Relaxed structures from a DFT study of these cases:
- an O vacancy with added 2 F near the interface of amorphous ZrO2 on amorphous SiO2
- an O vacancy near the interface of amorphous ZrO2 on amorphous SiO2

They can include metastable forms and reference structures, such as a clean host or a free molecule. Learned potentials proposed many of the starting structures, and made any amorphous part.

A periodic cell (F2O149Si35Zr40), relaxed in r2SCAN:
226
Lattice="11 0 0 0 11 0 0 0 24.5741" pbc="T T T"
O 6.998 3.64 0.117
Zr 8.031 7.353 0.089
Si 7.975 2.321 0.183
Zr 3.22 10.73 0.264
O 1.16 3.257 0.547
O 0.654 8.632 0.456
O 7.019 1.193 0.93
Zr 4.306 7.58 0.898
O 9.3 2.755 1.042
Zr 10.589 4.66 1.136
O 1.513 0.245 1.303
O 8.703 5.74 1.3
O 6.227 8.013 1.269
Zr 10.725 10.264 1.281
O 8.986 8.66 1.471
Zr 7.25 10.043 1.549
O 3.923 0.824 1.888
O 3.32 9.22 1.969
O 9.046 0.129 2.061
Zr 2.211 2.124 2.076
O 0.538 5.977 2.335
O 4.165 3.295 2.412
O 3.39 6.673 2.462
Zr 5.654 1.903 2.667
O 7.375 2.949 2.946
O 0.241 1.665 3.025
Zr 7.778 4.954 2.98
O 0.212 9.124 3.009
O 5.797 10.761 2.97
Zr 9.277 1.919 3.154
O 9.771 4.159 3.189
Zr 1.7 7.695 3.295
O 1.728 3.666 3.379
O 7.58 9.222 3.432
O 5.848 5.458 3.46
Zr 3.846 4.958 3.584
Zr 9.368 8.321 3.602
Zr 3.704 10.45 3.598
O 2.602 1.08 3.996
O 8.229 6.631 4.078
Zr 0.306 5.079 4.354
O 8.265 0.627 4.491
O 2.199 6.022 4.626
O 10.954 7.177 4.628
O 2.79 8.775 4.597
O 5.459 1.669 4.66
Zr 1.122 2.095 5.018
Zr 6.693 10.224 4.957
O 9.965 2.431 5.264
O 3.851 3.866 5.312
O 7.434 4.408 5.307
O 4.665 10.266 5.381
Zr 6.589 6.297 5.5
O 6.186 8.279 5.522
O 0.299 0.23 5.588
O 9.248 8.993 5.557
O 4.531 6.323 5.674
O 1.232 3.941 5.847
O 10.011 5.291 5.941
Zr 9.287 0.424 6.242
Zr 4.483 2.204 6.342
Zr 4.23 8.371 6.316
Zr 8.83 3.723 6.509
Zr 2.779 5.233 6.599
Zr 9.974 7.304 6.557
O 2.355 1.543 6.715
O 7.396 10.656 6.828
O 7.987 6.694 7.045
O 0.424 8.568 7.249
O 8.434 1.895 7.325
Zr 1.25 10.642 7.25
O 5.932 2.9 7.542
O 2.811 9.458 7.475
O 0.993 5.894 7.675
O 4.705 0.688 7.831
O 3.311 6.897 7.762
O 3.46 3.792 7.921
O 10.385 10.945 8.026
O 5.089 8.754 8.124
O 0.391 3.021 8.298
Zr 6.773 1.012 8.361
O 9.026 4.413 8.403
O 5.768 5.732 8.442
Zr 1.613 7.703 8.669
Zr 2.203 2.402 8.819
O 2.047 0.387 9.08
Zr 7.788 6.103 9.084
O 9.818 6.816 9.096
Zr 10.955 4.737 9.173
Zr 4.023 10.297 9.186
Zr 5.247 3.929 9.483
Zr 4.784 7.256 9.575
O 6.107 10.492 9.669
O 8.488 0.914 9.77
O 3.101 8.488 9.859
O 6.347 2.216 9.955
O 6.824 7.622 9.977
O 0.442 9.04 9.97
Zr 10.174 10.76 10.035
O 3.799 2.422 10.104
O 7.164 4.548 10.201
O 1.046 6.337 10.264
O 1.524 3.761 10.534
O 3.869 5.63 10.482
Zr 8.173 2.795 10.682
O 9.949 3.855 10.874
O 9.063 9.23 10.855
Zr 10.433 7.593 10.974
Zr 7.029 9.429 11.069
O 10.783 1.083 11.303
O 5.007 8.597 11.428
O 4.045 10.967 11.443
F 5.328 3.715 11.636
O 8.777 6.519 11.654
Zr 2.318 5.591 11.912
Zr 0.366 2.851 11.963
Zr 4.104 2.074 12.068
Si 4.18 9.637 12.386
O 7.29 10.888 12.371
O 7.989 2.394 12.57
O 0.752 7.069 12.57
O 2.151 1.633 12.668
F 3.217 3.893 12.691
O 7.193 8.149 13.01
O 2.745 9.279 13.044
Si 8.335 6.961 13.135
O 0.799 4.489 13.173
Si 7.109 1.215 13.269
O 5.544 1.631 13.316
O 3.329 6.438 13.434
O 5.195 9.774 13.675
O 9.632 7.729 13.766
O 0.247 2.386 14.131
O 7.751 5.839 14.117
Si 0.153 7.206 14.099
Si 1.546 1.417 14.179
Si 6.247 8.703 14.273
O 1.144 10.882 14.396
Si 2.002 9.516 14.474
O 9.451 4.005 14.744
Si 0.081 4.239 14.718
Si 4.261 6.294 14.733
O 7.667 0.954 14.763
O 4.844 4.774 14.848
O 5.468 7.396 14.772
O 0.957 8.369 14.843
O 0.146 5.905 15
O 2.713 1.856 15.186
Si 8.251 4.888 15.344
O 7.277 9.387 15.319
O 3.092 9.592 15.65
O 7.047 3.964 15.912
Si 7.861 10.822 15.872
Si 5.447 3.974 16.134
O 0.637 3.833 16.209
O 3.509 6.554 16.163
O 4.919 2.456 16.331
O 9.405 10.831 16.38
Si 3.427 1.933 16.642
O 8.721 5.847 16.569
O 0.454 1.326 17.14
O 7.041 0.18 17.215
Si 3.456 9.942 17.173
O 3.339 0.525 17.399
Si 0.959 2.869 17.448
O 5 9.628 17.428
O 4.887 4.723 17.471
O 2.568 2.915 17.597
Si 4.227 6.2 17.576
Si 10.113 0.553 17.652
O 5.507 7.133 17.861
Si 8.938 5.749 18.161
O 2.581 9.085 18.215
Si 6.249 10.227 18.227
O 9.22 1.689 18.412
O 8.854 4.218 18.632
O 10.294 6.502 18.618
O 7.104 8.947 18.737
O 3.166 6.504 18.758
O 10.384 10.441 18.799
O 0.267 3.283 18.859
O 7.775 6.446 18.996
Si 6.558 7.45 19.028
Si 9.706 3.007 19.229
Si 2.635 7.931 19.35
O 5.889 0.094 19.541
O 1.17 7.735 19.916
Si 10.667 7.207 20.024
Si 9.813 10.121 20.285
O 9.774 8.511 20.417
O 5.914 7.245 20.492
O 3.6 8.423 20.575
O 8.334 10.706 20.566
Si 6.881 0.374 20.785
O 9.48 2.849 20.833
O 7.033 1.965 20.976
O 10.499 6.115 21.223
Si 4.657 7.548 21.447
O 10.8 10.848 21.353
Si 8.176 2.767 21.794
O 3.876 6.216 21.925
O 6.178 10.775 22.108
O 7.636 4.237 22.188
O 1.016 7.488 22.729
O 5.294 8.367 22.713
Si 0.331 0.301 22.801
O 0.906 1.835 22.782
Si 10.66 6.54 22.785
O 2.51 4.067 22.957
O 5.103 4.158 22.967
Si 3.784 5.092 23.104
O 1.627 10.256 23.127
O 8.418 1.988 23.215
O 9.394 7.401 23.266
Si 6.062 9.691 23.271
Si 6.601 4.571 23.4
Si 1.889 2.763 23.702
Si 1.516 8.653 23.694
O 6.705 6.107 23.814
O 10.807 5.328 23.851
O 10.33 0.012 24.009
O 7.474 9.364 24
O 3.087 8.617 24.094
O 3.019 1.76 24.306
O 3.814 5.892 24.503
O 5.204 10.259 24.538

A periodic cell (F2O149Si35Zr40), relaxed in r2SCAN:
226
Lattice="11 0 0 0 11 0 0 0 24.5741" pbc="T T T"
O 7.03 3.634 0.113
Zr 8.044 7.335 0.119
Si 8.036 2.338 0.173
Zr 3.229 10.741 0.24
O 0.693 8.625 0.442
O 1.186 3.261 0.561
O 7.074 1.2 0.897
Zr 4.324 7.59 0.911
O 9.351 2.775 1.045
Zr 10.617 4.685 1.173
O 1.53 0.257 1.298
O 6.252 8.012 1.271
Zr 10.756 10.247 1.256
O 8.728 5.752 1.357
O 9.036 8.658 1.465
Zr 7.308 10.055 1.531
O 3.925 0.847 1.873
O 9.1 0.149 2.036
O 3.335 9.221 1.951
Zr 2.223 2.146 2.101
O 4.194 3.318 2.4
O 0.583 5.981 2.377
O 3.436 6.683 2.501
Zr 5.695 1.918 2.563
O 7.419 2.96 2.923
O 5.826 10.757 2.883
O 0.254 9.115 3.004
O 0.299 1.667 3.063
Zr 7.811 4.957 3.066
Zr 9.331 1.935 3.151
O 9.823 4.176 3.233
Zr 1.731 7.681 3.325
O 1.774 3.688 3.42
O 7.647 9.239 3.417
O 5.88 5.465 3.512
Zr 3.877 4.953 3.62
Zr 9.421 8.302 3.592
Zr 3.709 10.469 3.56
O 2.658 1.121 4.025
O 8.277 6.662 4.14
Zr 0.351 5.086 4.43
O 8.307 0.638 4.453
O 5.537 1.659 4.543
O 2.784 8.823 4.603
O 2.244 6.03 4.684
O 10.972 7.161 4.658
Zr 6.698 10.266 4.872
Zr 1.169 2.09 5.082
O 10.03 2.44 5.253
O 7.563 4.459 5.303
O 4.691 10.341 5.309
O 3.939 3.874 5.355
O 6.168 8.319 5.442
Zr 6.607 6.356 5.544
O 9.358 9.016 5.547
O 0.362 0.22 5.709
O 4.581 6.339 5.757
O 1.312 3.959 5.891
Zr 9.323 0.355 6.199
Zr 4.52 2.087 6.21
O 10.124 5.325 6.152
Zr 4.224 8.469 6.328
Zr 8.885 3.684 6.541
Zr 9.924 7.336 6.63
O 2.471 1.633 6.702
Zr 2.871 5.234 6.674
O 7.399 10.629 6.745
O 7.952 6.745 7.119
O 8.54 1.825 7.316
O 6.107 2.885 7.329
O 2.998 9.87 7.349
Zr 1.077 10.219 7.278
O 0.648 8.189 7.383
O 4.93 0.685 7.678
O 3.275 7.049 7.72
O 10.042 10.394 7.926
O 3.544 3.732 7.999
O 1.301 5.551 8.052
O 5.159 8.789 8.077
O 0.154 2.945 8.167
Zr 6.898 0.927 8.293
O 8.857 4.348 8.449
O 5.734 5.79 8.481
Zr 1.993 2.313 8.643
O 1.243 0.364 8.962
Zr 5.422 3.837 9.012
O 9.798 6.737 9.082
Zr 1.713 7.364 9.088
Zr 10.821 4.632 9.176
Zr 7.787 6.121 9.209
Zr 4.054 10.518 9.155
Zr 4.782 7.437 9.53
O 3.114 8.777 9.717
O 6.099 10.5 9.68
O 8.518 0.888 9.767
O 3.536 1.535 9.789
O 6.296 2.186 9.864
O 6.813 7.691 9.969
Zr 10.26 10.708 9.95
O 0.45 8.83 10.071
O 7.071 4.513 10.248
O 3.259 6.281 10.423
O 1.535 3.473 10.452
O 0.722 6.079 10.52
Zr 8.124 2.758 10.679
F 4.438 3.79 10.809
O 9.912 3.745 10.881
O 9.065 9.238 10.876
Zr 10.358 7.545 11.137
Zr 7.042 9.464 11.091
O 10.632 0.99 11.4
O 4.994 8.522 11.483
O 4.03 10.868 11.53
O 8.598 6.444 11.568
Zr 3.898 1.967 11.782
Zr 0.345 2.727 11.938
Zr 2.26 5.574 12.037
Si 4.151 9.542 12.444
O 7.174 10.923 12.397
O 7.883 2.431 12.574
O 2.1 1.53 12.66
F 3.166 3.821 12.738
O 0.86 7.12 12.651
O 5.396 1.801 13.036
O 7.175 8.134 13.034
O 0.668 4.454 13.13
Si 8.248 6.888 13.081
O 2.712 9.199 13.116
Si 6.928 1.284 13.223
O 3.342 6.396 13.518
O 9.648 7.639 13.528
O 5.155 9.731 13.736
O 0.254 2.358 14.146
O 7.757 5.793 14.128
Si 0.142 7.188 14.116
Si 1.543 1.378 14.203
Si 6.239 8.688 14.311
Si 1.955 9.469 14.532
O 1.133 10.853 14.45
Si 0.04 4.188 14.701
O 7.346 1.023 14.767
O 9.416 3.94 14.819
Si 4.281 6.274 14.807
O 5.503 7.364 14.829
O 4.862 4.757 14.913
O 0.838 8.379 14.918
O 0.07 5.875 14.983
O 2.719 1.828 15.188
O 7.271 9.42 15.32
Si 8.242 4.871 15.393
O 3.044 9.513 15.711
Si 7.737 10.907 15.851
O 7.045 3.964 15.993
O 0.667 3.84 16.18
Si 5.444 3.951 16.201
O 3.53 6.543 16.232
O 9.3 10.989 16.297
O 4.917 2.43 16.359
Si 3.419 1.908 16.647
O 8.71 5.883 16.579
O 0.413 1.345 17.116
O 6.959 0.198 17.232
Si 3.425 9.911 17.218
O 3.325 0.499 17.401
Si 0.951 2.875 17.429
O 4.872 4.684 17.541
O 4.965 9.583 17.489
Si 10.047 0.603 17.607
O 2.558 2.89 17.598
Si 4.261 6.183 17.638
O 5.574 7.083 17.871
Si 8.964 5.784 18.17
O 2.549 9.088 18.284
Si 6.213 10.226 18.259
O 9.185 1.731 18.407
O 8.852 4.252 18.625
O 10.34 6.506 18.616
O 10.306 10.455 18.726
O 0.259 3.302 18.834
O 3.222 6.52 18.825
O 7.101 8.965 18.754
O 7.845 6.503 19.045
Si 6.589 7.459 19.053
Si 9.701 3.038 19.219
Si 2.652 7.932 19.412
O 5.873 0.096 19.575
Si 10.679 7.206 20.038
O 1.196 7.696 19.977
Si 9.815 10.139 20.247
O 9.803 8.531 20.391
O 5.923 7.246 20.503
O 3.617 8.441 20.628
O 8.338 10.713 20.565
Si 6.889 0.379 20.8
O 9.489 2.882 20.821
O 7.049 1.969 20.988
O 10.474 6.122 21.238
O 10.821 10.874 21.3
Si 4.681 7.55 21.477
Si 8.193 2.785 21.79
O 3.899 6.216 21.946
O 6.202 10.78 22.128
O 7.629 4.246 22.181
O 1.026 7.476 22.727
O 5.337 8.36 22.735
Si 0.342 0.297 22.769
O 0.905 1.838 22.785
Si 10.659 6.545 22.8
O 2.51 4.077 22.965
O 5.103 4.154 23.003
Si 3.787 5.095 23.128
O 1.64 10.25 23.096
O 8.481 2.016 23.206
O 9.397 7.411 23.282
Si 6.087 9.694 23.289
Si 6.609 4.568 23.409
Si 1.895 2.763 23.703
Si 1.544 8.648 23.673
O 6.719 6.1 23.831
O 10.809 5.34 23.877
O 7.501 9.366 24.014
O 10.346 10.982 23.975
O 3.115 8.623 24.073
O 3.038 1.754 24.268
O 3.809 5.901 24.523
O 5.218 10.271 24.541

A periodic cell (F2O149Si35Zr40), relaxed in r2SCAN:
226
Lattice="11 0 0 0 11 0 0 0 24.5741" pbc="T T T"
O 7.036 3.624 0.115
Zr 8.06 7.327 0.13
Si 8.047 2.332 0.173
Zr 3.235 10.731 0.242
O 0.716 8.615 0.452
O 1.197 3.25 0.565
O 7.085 1.188 0.887
Zr 4.343 7.593 0.902
O 9.359 2.767 1.051
Zr 10.624 4.669 1.176
O 1.529 0.252 1.304
O 6.271 8.014 1.28
Zr 10.76 10.231 1.259
O 8.739 5.733 1.355
O 9.055 8.651 1.47
Zr 7.325 10.049 1.527
O 3.933 0.835 1.875
O 3.353 9.219 1.941
O 9.111 0.15 2.05
Zr 2.229 2.132 2.108
O 4.191 3.304 2.38
O 0.585 5.968 2.384
O 3.443 6.681 2.484
Zr 5.7 1.91 2.556
O 7.427 2.941 2.922
O 5.853 10.762 2.881
O 0.264 9.108 3.013
O 0.298 1.668 3.092
Zr 7.812 4.941 3.058
Zr 9.335 1.926 3.168
O 9.832 4.153 3.249
Zr 1.743 7.671 3.32
O 1.783 3.677 3.425
O 7.687 9.252 3.421
O 5.884 5.454 3.473
Zr 3.886 4.946 3.584
Zr 9.447 8.303 3.626
Zr 3.717 10.46 3.564
O 2.651 1.104 4.022
O 8.302 6.647 4.128
Zr 0.357 5.083 4.435
O 8.33 0.646 4.502
O 5.535 1.668 4.543
O 2.787 8.82 4.584
O 2.273 6.026 4.678
O 10.996 7.15 4.678
Zr 6.721 10.262 4.862
Zr 1.179 2.092 5.09
O 10.009 2.419 5.325
O 3.947 3.895 5.331
O 7.543 4.439 5.289
O 4.721 10.309 5.285
O 6.21 8.312 5.396
Zr 6.66 6.364 5.547
O 9.382 8.986 5.596
O 0.362 0.227 5.732
O 4.646 6.317 5.798
O 1.313 3.957 5.901
O 10.095 5.292 6.126
Zr 4.556 2.16 6.218
Zr 9.328 0.397 6.264
Zr 4.267 8.438 6.307
Zr 8.833 3.664 6.56
O 2.503 1.673 6.689
Zr 2.901 5.247 6.668
Zr 9.926 7.295 6.661
O 7.429 10.611 6.75
O 7.947 6.72 7.145
O 3.021 9.835 7.289
Zr 1.118 10.197 7.257
O 6.143 2.884 7.364
O 0.647 8.192 7.403
O 8.567 1.803 7.5
O 4.87 0.694 7.652
O 3.274 7.048 7.697
O 3.607 3.756 7.993
O 1.313 5.546 8.035
O 5.211 8.731 8.011
O 10.135 10.449 7.996
Zr 6.807 0.817 8.302
O 0.195 2.89 8.268
O 8.922 4.4 8.41
Zr 2.068 2.363 8.625
O 5.761 5.775 8.681
O 1.526 0.317 8.966
Zr 5.503 3.794 9.121
O 9.818 6.753 9.102
Zr 1.753 7.355 9.085
Zr 3.874 10.601 9.137
Zr 10.841 4.647 9.17
Zr 7.812 6.093 9.318
Zr 4.852 7.526 9.566
O 3.133 8.791 9.7
O 5.863 10.501 9.681
O 8.277 0.315 9.832
O 3.64 1.679 9.818
O 6.446 2.126 9.878
O 6.903 7.789 9.964
Zr 10.27 10.61 9.978
O 0.491 8.825 10.098
O 7.226 4.386 10.244
O 3.295 6.314 10.424
O 1.589 3.524 10.504
O 0.768 6.076 10.505
Zr 8.31 2.539 10.652
F 4.562 3.818 10.947
O 9.905 3.866 10.885
O 9.183 9.215 11.036
Zr 7.139 9.63 10.971
O 10.29 1.293 11.092
Zr 10.387 7.506 11.163
O 5.017 8.575 11.49
O 8.586 6.445 11.554
O 3.922 10.907 11.555
Zr 3.859 1.982 11.834
Zr 0.336 2.81 11.922
Zr 2.297 5.571 11.998
Si 4.146 9.57 12.439
O 7.124 10.923 12.438
O 7.891 2.401 12.524
O 1.973 1.495 12.592
O 0.886 7.09 12.657
F 3.104 3.784 12.789
O 7.2 8.194 12.99
O 5.381 1.832 13.059
O 0.622 4.467 13.128
Si 8.231 6.924 13.061
O 2.712 9.184 13.121
Si 6.907 1.306 13.231
O 3.365 6.401 13.473
O 9.668 7.607 13.504
O 5.128 9.784 13.743
O 0.188 2.343 14.109
O 7.733 5.845 14.125
Si 0.153 7.166 14.116
Si 1.469 1.355 14.162
Si 6.246 8.74 14.25
O 1.082 10.824 14.416
Si 1.945 9.459 14.525
Si 10.995 4.196 14.695
O 7.356 1.075 14.771
O 9.372 3.971 14.787
Si 4.304 6.315 14.762
O 5.514 7.408 14.767
O 4.877 4.796 14.871
O 0.838 8.361 14.919
O 0.076 5.869 15.005
O 2.678 1.798 15.117
O 7.262 9.457 15.287
Si 8.215 4.911 15.382
O 3.014 9.531 15.719
Si 7.709 10.933 15.846
O 7.027 3.997 15.99
O 0.605 3.803 16.164
Si 5.422 3.974 16.161
O 3.555 6.59 16.188
O 4.886 2.453 16.265
O 9.265 10.993 16.317
Si 3.4 1.914 16.57
O 8.707 5.899 16.578
O 0.403 1.317 17.114
O 6.891 0.206 17.208
Si 3.401 9.928 17.223
O 3.355 0.522 17.357
Si 0.931 2.852 17.41
O 2.54 2.89 17.527
O 4.819 4.685 17.5
O 4.922 9.549 17.544
Si 10.032 0.59 17.619
Si 4.278 6.211 17.594
O 5.638 7.045 17.811
Si 8.974 5.785 18.167
O 2.498 9.147 18.303
Si 6.193 10.22 18.257
O 9.178 1.723 18.42
O 8.86 4.249 18.611
O 10.357 6.492 18.615
O 7.111 8.966 18.718
O 10.299 10.443 18.732
O 0.263 3.284 18.825
O 3.256 6.587 18.781
Si 6.607 7.456 19.021
O 7.873 6.512 19.062
Si 9.703 3.037 19.217
Si 2.651 7.967 19.404
O 5.881 0.083 19.584
Si 10.692 7.19 20.04
O 1.211 7.67 19.98
Si 9.819 10.124 20.256
O 9.819 8.516 20.397
O 5.901 7.256 20.455
O 3.61 8.461 20.631
O 8.341 10.688 20.578
Si 6.898 0.372 20.806
O 9.498 2.893 20.821
O 7.067 1.962 20.985
O 10.484 6.107 21.241
O 10.825 10.866 21.305
Si 4.681 7.555 21.457
Si 8.203 2.785 21.791
O 3.908 6.215 21.932
O 6.209 10.788 22.14
O 7.634 4.244 22.185
O 1.032 7.466 22.732
O 5.358 8.353 22.713
Si 0.346 0.289 22.775
O 0.91 1.83 22.791
Si 10.668 6.531 22.804
O 2.519 4.071 22.967
O 5.111 4.156 23.001
Si 3.794 5.097 23.119
O 1.643 10.242 23.1
O 8.497 2.016 23.205
O 9.407 7.398 23.287
Si 6.098 9.685 23.286
Si 6.615 4.565 23.414
Si 1.906 2.756 23.706
Si 1.556 8.638 23.675
O 6.727 6.095 23.845
O 10.82 5.327 23.881
O 7.512 9.357 24.012
O 10.349 10.969 23.98
O 3.13 8.616 24.062
O 3.046 1.742 24.266
O 3.817 5.907 24.512
O 5.222 10.249 24.54

A periodic cell (F2O149Si35Zr40), relaxed in r2SCAN:
226
Lattice="11 0 0 0 11 0 0 0 24.5741" pbc="T T T"
O 7.033 3.629 0.115
Zr 8.049 7.331 0.122
Si 8.039 2.334 0.176
Zr 3.233 10.736 0.243
O 0.698 8.62 0.446
O 1.19 3.256 0.564
O 7.077 1.195 0.899
Zr 4.328 7.585 0.914
O 9.355 2.771 1.048
Zr 10.62 4.68 1.176
O 1.533 0.252 1.301
O 6.256 8.007 1.274
Zr 10.76 10.241 1.258
O 8.732 5.747 1.359
O 9.04 8.653 1.468
Zr 7.312 10.05 1.534
O 3.928 0.842 1.875
O 9.104 0.145 2.038
O 3.339 9.217 1.953
Zr 2.227 2.141 2.103
O 4.197 3.313 2.402
O 0.586 5.977 2.381
O 3.439 6.678 2.504
Zr 5.698 1.913 2.566
O 7.423 2.955 2.925
O 5.83 10.753 2.886
O 0.258 9.11 3.007
O 0.302 1.663 3.066
Zr 7.813 4.952 3.067
Zr 9.335 1.931 3.154
O 9.827 4.171 3.235
Zr 1.734 7.676 3.328
O 1.777 3.683 3.423
O 7.652 9.236 3.421
O 5.883 5.461 3.513
Zr 3.88 4.947 3.621
Zr 9.425 8.298 3.596
Zr 3.713 10.465 3.563
O 2.662 1.116 4.027
O 8.28 6.657 4.141
Zr 0.354 5.081 4.434
O 8.312 0.634 4.456
O 5.542 1.655 4.545
O 2.787 8.819 4.606
O 2.248 6.025 4.687
O 10.976 7.156 4.662
Zr 6.702 10.263 4.874
Zr 1.173 2.086 5.085
O 10.034 2.437 5.256
O 7.566 4.455 5.303
O 4.694 10.337 5.311
O 3.943 3.87 5.357
O 6.172 8.316 5.444
Zr 6.611 6.352 5.545
O 9.362 9.011 5.551
O 0.366 0.216 5.712
O 4.586 6.335 5.759
O 1.315 3.955 5.894
Zr 9.327 0.351 6.202
Zr 4.524 2.083 6.213
O 10.127 5.32 6.156
Zr 4.228 8.465 6.33
Zr 8.886 3.68 6.542
Zr 9.928 7.331 6.635
O 2.476 1.629 6.705
Zr 2.876 5.23 6.677
O 7.402 10.625 6.747
O 7.954 6.739 7.12
O 8.545 1.821 7.319
O 6.113 2.881 7.332
Zr 1.082 10.214 7.28
O 0.653 8.185 7.386
O 3.002 9.866 7.351
O 4.933 0.682 7.681
O 3.278 7.045 7.722
O 10.047 10.39 7.929
O 3.549 3.727 8
O 1.306 5.546 8.055
O 5.163 8.785 8.079
O 0.158 2.939 8.172
Zr 6.902 0.922 8.296
O 8.861 4.343 8.451
O 5.737 5.785 8.486
Zr 1.998 2.309 8.645
O 1.249 0.359 8.964
Zr 5.426 3.833 9.016
O 9.801 6.733 9.08
Zr 1.718 7.359 9.09
Zr 10.824 4.628 9.177
Zr 7.791 6.117 9.211
Zr 4.058 10.514 9.158
Zr 4.786 7.433 9.533
O 3.118 8.773 9.72
O 6.102 10.495 9.682
O 8.522 0.882 9.77
O 3.54 1.532 9.792
O 6.3 2.181 9.867
O 6.818 7.687 9.971
Zr 10.264 10.703 9.952
O 0.455 8.826 10.074
O 7.076 4.508 10.251
O 3.261 6.277 10.424
O 1.541 3.47 10.456
O 0.724 6.074 10.521
Zr 8.128 2.753 10.682
F 4.441 3.787 10.813
O 9.916 3.74 10.882
O 9.07 9.233 10.879
Zr 10.363 7.541 11.141
Zr 7.047 9.46 11.093
O 10.635 0.986 11.402
O 4.999 8.517 11.486
O 4.033 10.863 11.532
O 8.604 6.44 11.57
Zr 3.902 1.962 11.785
Zr 0.349 2.722 11.94
Zr 2.263 5.566 12.036
Si 4.155 9.538 12.446
O 7.178 10.919 12.398
O 7.887 2.426 12.578
O 2.103 1.522 12.661
F 3.167 3.813 12.742
O 0.866 7.114 12.653
O 5.4 1.796 13.039
O 7.182 8.13 13.035
O 0.67 4.449 13.132
Si 8.254 6.884 13.083
O 2.717 9.194 13.12
Si 6.931 1.28 13.225
O 3.346 6.389 13.517
O 9.654 7.634 13.529
O 5.16 9.727 13.738
O 0.258 2.353 14.147
O 7.762 5.791 14.131
Si 0.148 7.182 14.118
Si 1.546 1.372 14.205
Si 6.244 8.683 14.311
Si 1.96 9.464 14.535
O 1.135 10.846 14.453
Si 0.043 4.183 14.703
O 7.35 1.018 14.77
O 9.419 3.936 14.819
Si 4.285 6.269 14.805
O 5.507 7.359 14.826
O 4.867 4.752 14.912
O 0.844 8.373 14.921
O 0.075 5.87 14.986
O 2.723 1.82 15.189
O 7.274 9.414 15.322
Si 8.246 4.867 15.395
O 3.048 9.509 15.715
Si 7.737 10.902 15.854
O 7.049 3.96 15.994
O 0.669 3.833 16.182
Si 5.448 3.945 16.2
O 3.537 6.539 16.231
O 9.3 10.983 16.304
O 4.921 2.424 16.357
Si 3.424 1.902 16.647
O 8.715 5.877 16.582
O 0.416 1.338 17.118
O 6.953 0.191 17.232
Si 3.426 9.906 17.223
O 3.334 0.494 17.403
Si 0.954 2.868 17.43
O 4.873 4.677 17.54
O 4.963 9.57 17.503
Si 10.05 0.596 17.611
O 2.561 2.883 17.598
Si 4.269 6.179 17.636
O 5.589 7.071 17.865
Si 8.97 5.777 18.173
O 2.543 9.087 18.287
Si 6.214 10.218 18.264
O 9.188 1.724 18.412
O 8.856 4.245 18.628
O 10.347 6.497 18.619
O 10.311 10.449 18.729
O 0.264 3.296 18.836
O 3.234 6.521 18.824
O 7.107 8.959 18.753
O 7.854 6.498 19.052
Si 6.596 7.452 19.052
Si 9.706 3.032 19.222
Si 2.657 7.929 19.413
O 5.879 0.088 19.581
Si 10.686 7.198 20.041
O 1.204 7.683 19.981
Si 9.821 10.133 20.25
O 9.811 8.524 20.393
O 5.923 7.24 20.499
O 3.621 8.44 20.629
O 8.344 10.704 20.57
Si 6.896 0.374 20.804
O 9.496 2.878 20.825
O 7.057 1.964 20.988
O 10.478 6.115 21.241
O 10.827 10.868 21.303
Si 4.684 7.547 21.477
Si 8.199 2.78 21.792
O 3.903 6.213 21.948
O 6.209 10.78 22.134
O 7.634 4.241 22.183
O 1.03 7.471 22.729
O 5.343 8.357 22.733
Si 0.347 0.292 22.772
O 0.91 1.833 22.788
Si 10.663 6.54 22.803
O 2.514 4.072 22.968
O 5.108 4.151 23.003
Si 3.792 5.092 23.129
O 1.645 10.245 23.099
O 8.485 2.011 23.209
O 9.402 7.407 23.284
Si 6.092 9.69 23.291
Si 6.613 4.564 23.41
Si 1.9 2.759 23.706
Si 1.549 8.642 23.676
O 6.723 6.096 23.832
O 10.814 5.336 23.881
O 7.505 9.361 24.017
O 10.35 10.976 23.977
O 3.121 8.617 24.075
O 3.042 1.749 24.271
O 3.814 5.897 24.525
O 5.221 10.265 24.543
